We ran DFT-r2SCAN on an O atom (bonded to 2 In and 1 Zn; 3.99 Å from the defect) at interstitial H (charge -1; as H on metal; nearest metals In at 1.9 Å, In at 1.9 Å, Zn at 2.9 Å, Ga at 3.1 Å and Zn at 3.7 Å) in amorphous InGaZnO4 (cooled at 270 K/ps) (remark: not checked against measurements; a learned potential made the glass; usually not the lowest form at this charge; without the cell's charged background, about 0.2 eV higher per unit of positive charge; with the core hole its sign may differ) and found that its initial-state contribution to the O 1s binding energy shift from the average over O atoms in the defect-free film is -0.30 eV and its change in the atom's initial-state O 1s binding energy on introducing the defect is 0.11 eV.